crystal	space group	case	theory	remark	result
amorphous Ga-Zn-O with Ga:Zn = 1:1	-	O atom (neighbours Ga at 1.86 Å (which has 5 O), Zn at 1.93 Å (4 O), Zn at 1.95 Å (5 O); 3.22 Å from the defect) at an O vacancy (charge +2; the missing O was bonded to 1 Ga and 3 Zn; nearest metals Ga at 2.5 Å, Zn at 2.6 Å, Zn at 2.7 Å, Zn at 2.8 Å and Ga at 3.6 Å), 1 eV broadening, energies calibrated against the measured ZnO peak	r2SCAN with half a core hole	not checked against measurements; a learned potential made the glass; includes a lasting rearrangement of the glass	peak cross-section of the O K-edge absorption (1st of 4 peaks) 1.08 Mb; peak cross-section of the O K-edge absorption (2nd of 4 peaks) 1.12 Mb; peak cross-section of the O K-edge absorption (3rd of 4 peaks) 0.57 Mb; peak cross-section of the O K-edge absorption (4th of 4 peaks) 0.45 Mb
surface step Ir(acac)3* → Ir(acac)2* + acac* on a slab of Ir(111) carrying 3.1 preadsorbed C2H5 per nm²	-	1.61 nm² cell, acac: acetylacetonate	RPBE//rev-vdW-DF2	any barrier to entering the layer is left out; DFT didn't follow the whole path	energy of the transition state relative to the gas-phase reactant 5.13 eV
Ru	Fm-3m	tensile axis ∥ [221], all other σij = 0	RPBE	past the first instability in r2SCAN	true tensile stress (at 17.5% tensile strain) 35.7 GPa
hexagonal GaN	-	defect pair of a Li-for-Ga substitution and a H interstitial, ground-state configuration in each charge state	HSE06 hybrid DFT	not checked against measurements	relaxation volume (charge 0) 4.9 Å³; slope of the formation energy with tensile biaxial strain in the (001) plane (charge 0) -84 meV/%; slope of the formation energy with tensile strain under uniaxial stress along [100] (charge 0, minimum over orientations) -51 meV/%; slope of the formation energy with tensile strain under uniaxial stress along [100] (charge 0, maximum over orientations) -17 meV/%
monoclinic ZrO2	-	Ta-for-Zr substitution, charge 0, spin 1/2, about C1 symmetry, nucleus: Ta with 7 O at 2.01 to 2.23 Å, part of the defect and with the most spin	r2SCAN on HSE06 geometries	transition-metal guests' couplings missed their lab check; the orbital term is left out, and may be large; the isotropic part lacks core polarization; in a test radical the isotropic part was over 25% off the all-electron value	axial ¹⁸¹Ta hyperfine coupling b (A∥ = a + 2b) 61.9 MHz
4H-SiC	P63mc	Ru on Si's site, on the hexagonal site of Si, net spin 0 μB at charge 0 and 1 μB at charge -1	DD-r2SCAN	such barriers missed their lab check, and real ones can be far lower	classical capture barrier from the configuration-coordinate curves (electron capture at charge 0) 0.11 eV; Marcus capture barrier (electron capture at charge 0) 0.10 eV
cubic BAs	F-43m	interstitial H, charge +1, Cs symmetry	HSE06 at r2SCAN's lattice	-	bond length H-B (at the defect, 64-site cell, one k-point) 1.257 Å
short-circuited Au(001)/PbTiO3(001)/Au(001) capacitor with a tetragonal P4mm film	-	TiO2-terminated, 17 cation planes thick, fcc Au electrodes lattice-matched to the film, sharp monodomain model, cation planes numbered from the interface P points away from	r2SCAN+rVV10	not checked against measurements; the electrode is strained by up to 5.7%	mean cation Bader charge in cation plane 1 2.26 e; mean cation Bader charge in cation plane 2 1.44 e; mean cation Bader charge in cation plane 3 2.31 e; mean cation Bader charge in cation plane 4 1.43 e; mean cation Bader charge in cation plane 5 2.31 e; mean cation Bader charge in cation plane 6 1.43 e